Computed values

Q: What does DFT (r2SCAN) give for Sn3Ge11 in R3m?
A: The length of lattice vector a is 4.157 Å and the c-axis length is 71.33 Å.